According to HISS, an O vacancy with 2 La in place of 2 Hf beside it near the interface of amorphous HfO2 on amorphous In2O3 (0.0 Å into the amorphous HfO2 from interface 1) (remark: one site in one model; the defect moves or rebonds away from this site; the same calculation in HSE06 missed its lab check) has an E(+2/0) − EV, with EV of amorphous In2O3 of 1.59 eV.